With HSE06 on r2SCAN geometries, we obtain for an O atom (bonded to 2 In, 1 Ga and 1 Zn at 1.94 to 2.31 Å) in amorphous InGaZnO4 (defect-free, quenched sample 1) (remark: such values missed their lab check; a learned potential made the glass) a nuclear quadrupole coupling constant C_Q of ¹⁷O of 1.71 MHz.